{"formula": "V4SiTe4S4", "sg": "F-43m", "xc": "r2SCAN and PBEsol+U", "ε_∞": 14.2, "ionic part of the relative permittivity": 0.67, "refractive index": 3.76, "refractive index anisotropy (Δn)": 0.000, "below-bandgap Fresnel reflectance": 0.337, "clamped-ion polarisability [Å³ per formula unit]": 59.5}